Crystal & Symmetry & System & Theory & Remark & E$_{form}$ [eV] \\
\hline
Ag2SnTeS2 & Imm2 & neutral Sn vacancy, Sn-rich & r2SCAN+rVV10 & - & 2.43 \\
cubic Na$_3$SbSe$_3$ & No. 198 & neutral Sb vacancy, Sb-rich & r2SCAN+rVV10 & - & 2.20 \\
pseudowollastonite-type SrGeO3 & C2/c & neutral Ge vacancy, site 4e at 0 0.84 0.25, Ge-rich & r²SCAN & - & 7.86 \\
orthorhombic Zr$_2$Cr$_4$Si$_5$ & No. 72 & neutral Si vacancy, site 8j at 0.07 0.56 0, Si-rich & r²SCAN & - & 1.87 \\
Ruddlesden–Popper Ca$_3$Mn$_2$O$_7$ & No. 36 & neutral Mn vacancy, Mn-rich & r2SCAN+U & - & 9.52 \\
cubic Ce$_3$In & No. 221 & neutral In vacancy, In-rich & r²SCAN & - & 3.17 \\
orthorhombic KGaH$_2$ & No. 63 & neutral K vacancy, K-rich & r²SCAN & - & 1.92 \\
BaBiNbO6 & P-31c & neutral oxygen vacancy, O-rich & r²SCAN & - & 0.99 \\
Mn$_2$SiO$_4$ olivine & - & neutral Mn vacancy, site 4a at 0 0 0, Mn-rich & r2SCAN+U & - & 3.93 \\
monoclinic Cr$_3$Se$_4$ & - & neutral Se vacancy, site 4i at 0.12 0 0.45, Se-rich & r²SCAN & - & 2.60 \\
tetragonal NbTe$_4$ & No. 130 & neutral Te vacancy, site 16g at 0.03 0.15 0.67, Te-rich & r2SCAN+rVV10 & - & 0.68 \\
A15 Ti$_3$Pt & - & neutral Pt vacancy, Pt-rich & r²SCAN & - & 5.69 \\
parkerite-type Rh$_3$Bi$_2$S$_2$ & - & neutral Rh vacancy, site 4g at 0 0.23 0, Rh-rich & r²SCAN & - & 0.79 \\
Sc6CN2 & C2/m & neutral Sc vacancy, site 4i at 0.17 0 0.57, Sc-rich & r²SCAN & - & 2.92 \\
orthorhombic FePO$_4$ & No. 63 & neutral O vacancy, site 8f at 0 0.24 0.05, O-rich & r2SCAN+U & - & 4.51 \\
Ti3Rh5 & Pbam & neutral Rh vacancy, site 4h at 0.19 0.11 0.5, Rh-rich & r²SCAN & - & 2.03 \\
kilchoanite (Ca$_3$Si$_2$O$_7$) & - & neutral Si vacancy, site 8c at 0.1 0.06 0.42, Si-rich & r²SCAN & - & 12.02 \\
boron carbide (B$_{13}$C$_2$) & - & neutral B vacancy, site 3a at 0 0 0, B-rich & r²SCAN & - & 0.86 \\
Cd2GeSiP4 & I-4 & neutral Ge vacancy, Ge-rich & r²SCAN & ends as P on Ge's site beside a vacancy of P & 2.34 \\
tetragonal Ta$_3$Ge & No. 82 & neutral Ta vacancy, site 8g at 0.02 0.14 0.24, Ta-rich & r²SCAN & - & 2.19 \\
tetragonal SmIr$_2$Ge$_2$ & No. 129 & neutral Ir vacancy, site 2c at 0.25 0.25 0.63, Ir-rich & r²SCAN & - & 1.47 \\
orthorhombic SrGd$_2$O$_4$ & No. 62 & neutral O vacancy, site 4c at 0.13 0.25 0.52, O-rich & r²SCAN & - & 6.87 \\
AlB2-type MgB$_2$ & - & neutral B vacancy, B-rich & r²SCAN & - & 1.82 \\
triclinic Fe$_7$Al$_{12}$ & No. 2 & neutral Al vacancy, site 2i at 0.35 0.98 0.16, Al-rich & r²SCAN & - & 1.58 \\
Ca6AgAu2 & Immm & neutral Ca vacancy, site 8l at 0 0.19 0.25, Ca-rich & r²SCAN & - & 1.17 \\
cubic Hf$_6$Pd$_7$Ga$_{16}$ & No. 225 & neutral Pd vacancy, site 4a at 0 0 0, Pd-rich & r²SCAN & - & 1.16 \\
chalcopyrite CuAlSe$_2$ & No. 122 & neutral Cu vacancy, Cu-rich & r²SCAN & - & 0.23 \\
orthorhombic Na$_2$UO$_4$ & No. 55 & neutral U vacancy, U-rich & r²SCAN & - & 17.30 \\
tetragonal NiGa$_5$ & No. 140 & neutral Ga vacancy, site 4c at 0 0 0, Ga-rich & r²SCAN & - & 0.42 \\
pyrochlore Gd$_2$Ti$_2$O$_7$ & - & neutral Gd vacancy, Gd-rich & r²SCAN & - & 12.21 \\
Sb8Se3S9 & P-1 & neutral Sb vacancy, site 2i at 0.11 0.33 0.97, Sb-rich & r2SCAN+rVV10 & - & 2.22 \\
hexagonal Zr$_5$Sn$_3$ & No. 193 & neutral Zr vacancy, site 4d at 1/3 2/3 0, Zr-rich & r²SCAN & - & 2.24 \\